crystal & space group & system & experiment & functional & result \\
\hline
Li2BaEr4Te6 & R3m & - & - & r2SCAN & formation energy -1.5 eV/atom \\
SrPbSn₂ & R-3m & - & - & r2SCAN & bulk modulus 36 GPa \\
NdMn₂Ge₂ & I4/mmm & - & - & r2SCAN & formation energy -0.6 eV/atom \\
copper zinc silicon selenide & I-4 & - & Cu2ZnSiSe4 (wurtz-stannite, Pmn21): band gap 2.2 eV (300 K, indirect) & r2SCAN & calculated band gap 1.1 eV \\
MgTe₉ & C2 & - & - & HSE06 & calculated least direct gap 1.25 eV \\
Sr₃HgHf₂TiSnO₁₂ & P1 & temperature: 300 & - & Boltzmann equation in PET-MAD, on a structure that the potential relaxed and DFT didn't & share of the lattice thermal conductivity that is tunnelling between modes at 300 K by the Boltzmann equation in a learned potential 37.52 %; share of the heat-carrying phonons' scattering that is by four-phonon collisions at 300 K by the Boltzmann equation in a learned potential 9.5 %; free path beyond which half of the heat is carried at 300 K by the Boltzmann equation in a learned potential 2.9 nm; lattice thermal conductivity along a at 300 K by the Boltzmann equation in a learned potential 1.77 W/(m K); lattice thermal conductivity along b at 300 K by the Boltzmann equation in a learned potential 1.91 W/(m K); lattice thermal conductivity along c at 300 K by the Boltzmann equation in a learned potential 1.64 W/(m K) \\
AgBi(CO₃)₂ & R3m & - & - & rev-vdW-DF2 & density 6.06 g/cm³; energy above competing phases 52 meV/atom \\
2H-niobium disulfide & - & start: r²SCAN & - & G₀W₀@r2SCAN & inelastic mean free path of electrons at 5 eV by G0W0 0.4 nm \\